Simulation summary

formula; symmetry; case; method; result
orthorhombic Sn3GeSi2; No. 21; -; GFN1-xTB (tight binding); bulk elastic modulus 65 GPa
orthorhombic CFN; No. 44; at 3 gigapascals; B1WC; computed min. direct gap 7.479 eV
orthorhombic Rb2SiSb2; No. 72; biaxial ε∥ = +0.5%, (010) plane; hybrid DFT (HSE06); "lattice constant a 7.712 Å; b lattice parameter 14.65 Å; c 7.068 Å; density 3.681 g/cm^3; average nearest-neighbor distance 3.052 Å; minimum distance from Si to its nearest neighbors 2.608 Å"
FePd8; I4/mmm; spins ferromagnetic; DFT (PBEsol); heat of formation -0.07 eV per atom